MgZn2-type ScTc$_2$; GGA-PBEsol; electron-phonon resistivity at room temperature along the direction of highest conductivity 67.78 μΩ·cm; ratio of the largest to the smallest principal resistivity 1.19; phonon-limited electrical resistivity at 77 K from the Ziman formula 12.31 μΩ·cm; phonon-limited TCR at room temperature 0.36 % per K; electron momentum relaxation time at room temperature (Drude model) 3.5 fs; ħω_p (PBEsol) 4.27 eV
RaAl$_6$Ge$_2$ (I4/mmm, No. 139); r²SCAN; electron-phonon resistivity at room temperature along the direction of highest conductivity 10.80 μΩ·cm; ratio of the largest to the smallest principal resistivity 36.07; Ziman resistivity ρ$_e$-ph at T = 77 K (r²SCAN) 2.15 μΩ·cm; r2SCAN relative temperature coefficient of the electron-phonon resistivity, d(ln ρ)/dT, at room temperature 0.378 % per K; Drude relaxation time at room temperature (r2SCAN) 9.5 fs; ħω_p (r²SCAN) 5.68 eV
NaCl-type ThSb; GGA-PBEsol; electron-phonon resistivity at room temperature along the direction of highest conductivity 18.59 μΩ·cm; ratio of the largest to the smallest principal resistivity 1.00; phonon-limited electrical resistivity at 77 K from the Ziman formula 3.92 μΩ·cm; phonon-limited TCR at room temperature 0.34 % per K; electron momentum relaxation time at room temperature (Drude model) 11.6 fs; ħω_p (PBEsol) 4.77 eV
SrLaOs$_2$N$_4$ (P4/mmm, No. 123); r²SCAN; electron-phonon resistivity at room temperature along the direction of highest conductivity 7.50 μΩ·cm; ratio of the largest to the smallest principal resistivity 3.87; Ziman resistivity ρ$_e$-ph at T = 77 K (r²SCAN) 1.32 μΩ·cm; r2SCAN relative temperature coefficient of the electron-phonon resistivity, d(ln ρ)/dT, at room temperature 0.429 % per K; Drude relaxation time at room temperature (r2SCAN) 12.5 fs; ħω_p (r²SCAN) 6.27 eV